DFT results

crystal, space group, theory, result
ordered HgTe0.5Se0.5, I-42d, r2SCAN+rVV10, average Bader charge of Hg 0.30 e; average Bader charge of Te -0.16 e; average Bader charge of Se -0.44 e
CdRb2H4, Pnma, DFT-r2SCAN, average Bader charge of Rb 0.81 e; average Bader charge of Cd 0.49 e; average Bader charge of H -0.53 e